When a freestanding (11-20) thin film (t = 1.76 nm) of Ru (space group P63/mmc) (13 monolayers) is calculated with r2SCAN meta-GGA (remark: magnetic here, unlike the bulk, perhaps spuriously; functionals differ widely on its moments), the electronic density of states at the Fermi energy, N(E_F) is 0.929 states/(eV atom). When O_i in amorphous InGaZnO4 with a low mass density of 4.75 g/cm³ (site forming a peroxide in charge state 0, one O bonded to Ga (1.91 Å) and In (2.21 Å), the other to Zn (2.06 Å) and In (2.22 Å)) is calculated with HSE06 hybrid DFT (remark: a learned potential made the glass; not checked against measurements, and a related check on crystals missed; a single hole may be bound too weakly; one site in one model; a lower form of another sort isn't counted), the defect correlation energy U_eff is -0.43 eV.